{"formula": "alpha-quartz SiO2", "case": "C_Si–H_i complex, charge +1, C1 symmetry, local vibrational mode: the 3rd highest of 6", "xc": "HSE06 at r2SCAN's lattice", "remark": "its lab check passed, but had no case like this", "harmonic vibrational frequency [1/cm]": 1548}
{"formula": "Si(100)-2×1 saturated with one OH and one H per dimer (OH groups aligned on one side of the row)", "case": "gain peak (mostly the antisymmetric Si-O stretch of O bonded to two Si) in the infrared difference spectrum (after less before, reacting groups only, field normal to the surface, 20 cm-1 line width) of the step O-H* + SiMe3(NMe2) → O-SiMe3* + HNMe2, supercell cross-section 1.2 nm²", "xc": "r2SCAN+rVV10", "remark": "the product may have lower forms", "harmonic frequency [1/cm]": 1034}